Calculated properties

Q: What does r²SCAN+rVV10 give for the (111) face of Ba3SeO6 (C2/m, monoclinic)?
A: The surface energy per unit area is 0.8 J/m².

Task: estimate the r²SCAN result for GdB2 (P6/mmm).
Answer: modulus of rigidity (G) 122 GPa and E-modulus 287 GPa

Q: What does r²SCAN+U+rVV10 give for LuWO4 (P2/c, monoclinic)?
A: The average volume per atom is 12 Å^3/atom.

Task: estimate the r²SCAN+rVV10 result for ZnBeSe2 (P-4m2).
Answer: average volume per atom 20 Å^3/atom

Task: estimate the HSE06 result for half-Heusler ZrIrAs (F-43m).
Answer: calculated minimum vertical gap between the valence and conduction bands 1.07 eV and calculated fundamental gap including spin–orbit effects 0.88 eV

Task: estimate the r²SCAN result for the (101) face of orthorhombic PdSn.
Answer: surface energy per unit area 1.1 J/m²

Q: What does r²SCAN+rVV10 give for bixbyite La2O3?
A: The (001) surface energy (lowest-energy termination) is 1.444 J/m².

Q: What does r²SCAN, against HSE06's band edges give for a vacancy on the oxygen sublattice (VO) in AlTaO4 (Pbcn, orthorhombic)?
A: The E_C − E_D of the O vacancy is 0.85 eV and the deepest defect level measured from the nearest band edge is 1.18 eV.

Q: What does HSE06 give for Ba3Si4P6 (P21/m, monoclinic)?
A: The calculated VBM–CBM gap is 1.1 eV.

Task: estimate the r²SCAN result for La4NiSi5O18 (Pm, monoclinic).
Answer: average volume per atom 14 Å^3/atom

Q: What does r²SCAN give for Hf2GaN (P63/mmc)?
A: The magnetization M is 0.0 μ_B/atom.

Q: What does r²SCAN give for the (321) face of Y4Si3 (I-43d, cubic)?
A: The surface energy per unit area is 1.3 J/m².

Q: What does r²SCAN+rVV10 give for Pd8ReSe15 (P1, triclinic)?
A: The modulus of rigidity (G) is 20 GPa and the E-modulus is 55 GPa.

Q: What does r²SCAN give for Ca16NiSi7O32 (P1, triclinic)?
A: The calculated VBM–CBM gap is 0.4 eV.

Q: What does r²SCAN give for Zr3AlC2 MAX phase (P63/mmc, hexagonal)?
A: The surface energy of the easiest face's energetically favored termination at the upper limit of the C chemical potential is 1.82 J/m² and the work function of the most stable termination of the lowest-energy surface in the C-rich limit is 4.54 eV.

Q: What does r²SCAN give for the (201) face of Sc2MgSi2 (P4/mbm, tetragonal) (remark: on (201), C next to Mg and Sc, H to Sc and Si)?
A: The dissociative chemisorption energy of CH4 with fragments on neighbouring sites at the r²SCAN level is -0.02 eV.